Computed values

Calculations on In$_{9}$Sn$_{2}$Bi [No. 123] with rMS-RPBEl yield a density of states within about 0.4 eV of the Fermi level of 0.500 states/eV per atom. With DFT-PBEsol, we obtain for a neutral Au antisite on the U site in UAuCu$_{4}$ [No. 216] (supercell of 24 atoms) (remark: not the ground state) a mean outward shift of the defect site's first shell of neighbours of -0.029 Å and a largest shift of a host atom of 0.052 Å. With MACE-MPA-0+D3(BJ) (machine-learned potential), we obtain for Ca$_{2}$HgBr$_{6}$ [No. 12] (remark: without LO-TO splitting) a highest zone-center phonon of 227 cm-1. Calculations on PtCu$_{3}$Al$_{4}$ [No. 229] with DFT-r2SCAN yield a formation energy of -0.4 eV/atom. With DFT-HSE06, we obtain for a neutral vacant In site (site 2 of 2) in ScIn$_{2}$GaO$_{6}$ [No. 8] (supercell of 30 atoms) a calculated gap between filled and empty levels of 1.239 eV, a net spin moment of the cell of 3 μB and a largest spin moment on one atom of 0.750 μB. Calculations on a neutral Zn antisite on the In site (site 1 of 2) in ZnIn$_{2}$SnO$_{6}$ [No. 146] (supercell of 40 atoms) with DFT-r2SCAN yield a net spin moment of the cell of 1 μB and a largest spin moment on one atom of 0.110 μB. Calculations on Nb2WSe2S4 [Cm] with HSE06+D3(BJ) yield a calculated band gap of 0.0 eV. Calculations on MgInSnBi(110) [No. 99] (film thickness 9.7 Å) with DFT-HSE06 (remark: doubtful: it includes the strain energy of another functional's geometry) yield a surface energy of 0.4 J/m2. Calculations on PbCd$_{3}$Se$_{4}$ [No. 121] with DFT-PBEsol yield a formation energy of -0.5 eV/atom. With DFT-PBEsol, we obtain for Fe$_{3}$Pt$_{4}$Ni$_{2}$(100) [No. 12] (film thickness 15.7 Å) a calculated band gap of 0.0 eV. With DFT-PBEsol, we obtain for ordered Ba$_{0.5}$Sr$_{0.5}$Ge(010) [No. 26] (film thickness 6.3 Å) a density of states within about 0.2 eV of the Fermi level of 0.443 states/eV per atom. With optB88-vdW, we obtain for Ta$_{2}$Se$_{3}$ [No. 11] a density of states within about 0.4 eV of the Fermi level of 0.384 states/eV per atom. Calculations on a (100) film of In2Te (about 9 Å thick, with Au for the outermost In) with DFT-PBEsol yield a calculated band gap of 0.0 eV. With SOGGA, we obtain for a (101)-oriented slab of PtTe (roughly 14 angstroms thick) a work function of 4.7 eV. Calculations on BaCaIrGa [No. 160] with PET-OMat-S (machine-learned potential) yield a lowest optical phonon at the zone centre (negative if imaginary) of 57.77 cm⁻¹. Calculations on the (101) surface of GdFe2B2 [I4/mmm] (6.7 Å film) with DFT-HSE06 yield a density of states within about 0.2 eV of the Fermi level of 0.161 states/eV per atom, a spin polarisation near the Fermi level of 89.41 % and a largest spin moment on one atom of 6.950 μB. With DFT (LDA), we obtain for AuHf [No. 129] a density of states within about 0.2 eV of the Fermi level of 0.504 states/eV per atom and a mean Fermi velocity of 5.041 10⁵ m/s. With DFT-HSE06, we obtain for Cd substituting for Ga in LaAuGa2Al4 [P4/mmm] (1 in 8) a density of states within about 0.4 eV of the Fermi level of 0.201 states/eV per atom. Calculations on a neutral Hf antisite on the Mg site (site 2 of 2) in Mg$_{3}$HfZr$_{12}$ [No. 123] (supercell of 32 atoms) with r²SCAN-L yield a density of states within about 0.4 eV of the Fermi level of 1.198 states/eV per atom. Calculations on a substitutional Au impurity at the Mg site in MgHgZn$_{4}$Te$_{6}$ [No. 156] (1 of 4 replaced) with DFT-r2SCAN yield a lattice constant a of 4.380 Å, a lattice constant c of 21.92 Å, a mean distance from the doped site to its 4 nearest neighbours of 2.734 Å and a change in volume per atom of -0.637 %. Calculations on a substitutional Ti impurity at the Zr site in MgSc$_{2}$Zr [No. 123] (1 of 8 replaced) with OFR2 yield a density of states within about 0.4 eV of the Fermi level of 1.085 states/eV per atom. With DFT-r2SCAN, we obtain for neutral interstitial P in Ga$_{4}$Al$_{4}$N$_{7}$P [No. 8] (supercell of 32 atoms) a largest shift of a host atom of 0.981 Å. Calculations on Li$_{2}$WPd$_{9}$ [No. 123] with DFT-r2SCAN yield a calculated band gap of 0.0 eV. With r²SCAN+D3(BJ), we obtain for a neutral Lu antisite on the Y site (site 2 of 3) in La$_{2}$Y$_{3}$LuO$_{9}$ [No. 156] (supercell of 45 atoms) a calculated widest gap near the Fermi level of 4.418 eV and a calculated gap between filled and empty levels of 4.418 eV. Calculations on LaVNiP$_{2}$ [No. 119] with DFT-r2SCAN yield a density of states within about 0.2 eV of the Fermi level of 0.327 states/eV per atom, a spin polarisation near the Fermi level of 60.67 % and a largest spin moment on one atom of 1.518 μB. With r²SCAN+SOC, we obtain for Ga substituting for Al (3-fold site) in Ba3Al5 [P63/mmc] (1 in 20) a substitution energy of -0.5 eV. Calculations on a substitutional In impurity at the Al site (site 1 of 2) in Ga$_{3}$AlN$_{3}$As [No. 8] (1 of 4 replaced) with DFT-PBEsol (remark: doubtful: it relaxed to a cell whose proportions differ from the given one's by over 8%) yield a substitution energy of 2.3 eV. With SG4, we obtain for Mg$_{3}$Y$_{4}$Ru$_{2}$(110) [No. 10] (film thickness 6.8 Å) a work function of 2.9 eV. Calculations on LiCdPSe$_{4}$ [No. 82] with DFT-HSE06 yield a calculated smallest direct gap of 3.176 eV. With WC, we obtain for Cu$_{4}$ZnHgSn$_{2}$Se$_{6}$Te$_{2}$ [No. 8] (remark: doubtful: it includes the strain energy of another functional's geometry) a formation energy of -0.2 eV/atom. Calculations on Ta2Co3Al3 [P-4m2] with DFT-PBEsol yield a lattice constant a of 3.728 Å and a lattice constant c of 7.740 Å. Calculations on a (001)-oriented slab of CdSn$_{4}$Se$_{5}$ (~15 Å slab cut parallel to the {100} planes of the cubic parent structure) with DFT-PBEsol yield a density of states within about 0.2 eV of the Fermi level of 0.145 states/eV per atom.